crystal	space group	case	functional	result
Co2Ni2PbGe	P3m1	2.5 GPa	DFT-PBEsol	(V − V0)/V0 -1.673 %
MoReS4	-	sheet, +6% biaxial strain in its plane	DFT-PBEsol	density of states within about 0.2 eV of the Fermi energy 0.685 states/eV per atom; total energy per atom referenced to zero strain 63.40 meV atom⁻¹; mean normal membrane stress (tension positive) 5.059 N/m
ordered GeS0.5Te0.5	Pm	(100)-plane biaxial strain: +0.8%	PET-OMat-S (machine-learned potential)	average volume per atom 27.1 Å³ per atom
CuPt-ordered In0.5Ga0.5As	-	(0001)-plane biaxial strain: +2.4%	DFT-PBE	total energy per atom referenced to zero strain 10.18 meV atom⁻¹; direction-averaged in-plane stress σip (positive for tension) 2.506 GPa